Simulation summary

r²SCAN gives Sr2Ag4GaAl3 (P-4m2, #115) a bandwidth of hyperbolic dispersion of 0.00 eV and an interband ε_2 averaged over 800–2500 nm of 36.
r²SCAN predicts that Ca4PdAgAu2 (R-3m, #166) has a bandwidth of hyperbolic dispersion of 0.00 eV and an interband ε_2 averaged over 800–2500 nm of 7.7.